Calculated properties

compound & space group & system & method & remark & result \\
\hline
N_Si–H complex near the Si(001)/HfO$_2$ interface & - & 1.8 Å below the upper HfO$_2$/Si(001) interface (interface 1), in the Si & HSE06 & one site in one model; a metastable level; the passivant doesn't stay bonded at the defect; includes a wider rearrangement of the stack; its depth differs with its charge; this method missed its lab check & ε(-1/-2) − E$_{VBM}$, Si 0.29 eV \\
gas-phase oxidative-addition intermediate (reactants MoI$_4$ + N$_2$H$_4$, product Mo(NH$_2$)$_2$I$_4$) & - & triplet, both the breaking and the forming bonds present & r2SCAN-D4//ωB97X-D3(BJ) & not checked against measurements & enthalpy relative to the separated reactants at 298 K -90.7 kJ mol⁻¹ \\
W-O bond breaking by H$_2$O$_2$(aq), without O-O scission, in WO$_3$ modeled as a WO$_2$(OH)-OWO$_2$OH cluster & - & pathway other than the lowest located, new ligand first coordinates at the metal center, 3 additional waters treated explicitly, 1 molar etchant & ωB97M-V/C-PCM//B3LYP-D4 & this method missed its lab check; the metal has fewer neighbors than in many solids, so may react far more easily than its film; the metal may hold too few waters; ωB97M-V's barriers on metals are below measured ones; forms with a further bridge, which can be much lower, were left out & overall free-energy barrier ΔG‡ (25 °C, largest climb from the reactants or any earlier minimum) 76.0 kJ mol⁻¹ \\
OH- and H-passivated Ge(100)-2×1 (one of each per dimer, OH lining one side of the row and H the other) & - & C atom (in C6H18N3Zr; bonded to 3 H and N; one of 6 alike) of the adsorbed product of the step O-H* + Zr(NMe2)4 → O-Zr(NMe2)3* + HNMe2, areal coverage of 0.78 per square nanometer & PBEsol ΔSCF on r2SCAN+rVV10 geometries & its lab check passed, but had no case like this; the product may have lower forms & C 1s BE (vs. E$_{vac}$ of the adsorbate-free surface, one-point calibration to experiment) 290.32 eV \\
bare tetragonal SrTiO3(001), TiO2-ended & - & ordered monolayer of the sulfonic acid C6H6O3S (R-SO3H → RSO3* + H*, R = phenyl, H* on a surface anion), areal density 3.3 nm⁻², 1-molecule supercell & rev-vdW-DF2 & - & avg. no. of bonds to substrate 2 per molecule; mean molecule–substrate oxygen–titanium bond distance 2.06 Å \\
V_O in amorphous In-Y-O (In:Y = 5:1 at. ratio) & - & - & HSE06 & a learned potential made the glass; not checked against measurements; the RPA puts such levels lower in energy; some of its traps are shallow in r2SCAN, and may ionise in a larger cell; leaves out sites that trap nothing; at some sites another trap is over 1 eV lower & SD of the (+2/0) CTL over sites 0.44 eV; transition energy E(+2/0), standard deviation over sites, after any downhill jump in each charge state 0.58 eV; standard deviation over sites of the +2/0 transition level, both charges at one site 0.53 eV \\
a-Sc$_2$O$_3$ & - & reaction Sc-O + HF → Sc-F + H-O of one molecule with one Sc-O bond, at one 2.06 Å bond picked for a low transition state, with the attacked Sc bonded to 6 O, and the leaving O to 4 Sc at angles of 98°, 103° and 145° to the bond, in the product & r2SCAN+rVV10 & a learned potential made the glass; other bonds change too; the molecule falls apart with no barrier; the attacked bond doesn't fully break & Bader charge on Sc at the site of attack 2.11 e; Bader charge of the leaving oxygen -1.34 e; Bader charge of the molecule-derived F -0.83 e; Bader charge on the transferred H atom 0.59 e \\
gaseous AsS2 & - & name: arsenic disulfide & binary-encounter-Bethe (BEB) theory on G0W0 levels//ωB97X-D3(BJ) & this method missed its lab check & total electron ionization (EI) cross-section maximum 11.9 Å² \\
Mo(CH3C(CH2)(CH3)N)((CH3)3CN)(N(CH3)2)2 adsorbed on Mo/Si-terminated tetragonal MoSi2(110) & - & - & rev-vdW-DF2 & this method missed its lab check & formation energy ΔE$_f$ with respect to solid molybdenum and gaseous CH$_4$, NH$_3$ and H$_2$ 7.52 eV \\
the reaction AlCl3* → AlCl2* + Cl* on Al-terminated Al3Ti(110) precovered with 17.1 Al per nm² & - & 1.4 nm² cell & rev-vdW-DF2 & - & TS Al···Cl distance (bond cleavage) 3.17 Å; imaginary frequency of the transition state (magnitude, rigid slab) 32 cm-1; net Bader charge of the adsorbate at the transition state -1.26 e; change in forward activation energy on including zero-point energy -0.02 eV \\
transition state of the gas-phase protolysis Cu(dmap)2 + CH3OH → Cu(CH3O)(dmap) + Hdmap & - & doublet path; Hdmap: 1-dimethylamino-2-propanol, dmap: 1-dimethylamino-2-propoxide & ωB97X-D3(BJ) & - & imaginary frequency magnitude 249 cm-1; Hirshfeld partial charge summed over the first reactant's atoms 0.26 e; total spin population on the atoms of the first reactant 0.99 \\
ZrB$_2$ & P6/mmm, no. 191 & Zr-site Cd & RPBE on r2SCAN geometries & not checked against measurements; may not be converged with the cell's size & heat of solution of cadmium (references: bulk Cd and bulk Zr) 5.52 eV \\